* substitutional nitrogen impurity (N_O) in low-density (5.53 g cm⁻³) amorphous InGaZnO₄: HISS (remark: a learned potential made the glass; not checked against measurements, and a related check on crystals missed; a single hole may be bound too weakly) standard deviation over sites of the transition level (+1/0) 0.71 eV, standard deviation over sites of the transition level (0/-1) 0.32 eV, standard deviation over sites of the transition level above valence band (+1/0) 0.74 eV, standard deviation over sites of the transition level above valence band (0/-1) 0.36 eV